Calculated properties

ordered LaPdSi<sub>0.5</sub>Ge<sub>1.5</sub> (space group No. 38)
functional: SCAN+rVV10
remark: doubtful: it includes the strain energy of another functional's geometry
mixing energy relative to LaPdGe<sub>2</sub> and LaPdSi<sub>2</sub> in the Cmcm structure: 18.80 meV/atom